First-principles data

With PW91, we obtain for magnesium on the aluminum site in B3 aluminium phosphide (1 of 16 replaced) (remark: doubtful: it includes the strain energy of another functional's geometry) a ΔE_sub of 1.33 eV.

Calculations on germanium on the aluminum site (site 2 of 3) in ordered Nb0.5Ta0.5Al3 (space group Cmmm, #65) (1 of 24 replaced) with PBEsol yield a ΔE_sub of 0.49 eV.

Calculations on F substituting for O in ilmenite-type LiNbO3 (space group R-3) (1 in 24) with PBEsol yield a ΔE_sub of 0.47 eV.

With PET-OMat-S (machine-learned potential), we obtain for strontium on the rubidium site in Fe2RbAs2 (space group I4/mmm, #139) (1 of 5 replaced) a ΔE_sub of -0.75 eV.

With PBEsol, we obtain for molybdenum on the tungsten site in WHfO5 (space group Pmma, #51) (1 of 4 replaced) (remark: doubtful) a ΔE_sub of 0.94 eV.

Calculations on lead on the aluminum site in AlCuSi2N4 (space group I-4, #82) (1 of 4 replaced) with PBE yield a ΔE_sub of 6.28 eV.

Calculations on As substituting for S (site 1 of 2) in 4H-SnS2 (space group P63mc) (1 in 16) with vdW-DF (remark: doubtful: it includes the strain energy of another functional's geometry) yield a ΔE_sub of 2.10 eV.

With PBEsol, we obtain for ruthenium on the cobalt site in cobalt aluminide (space group R-3m, #166) (1 of 16 replaced) a ΔE_sub of -0.08 eV.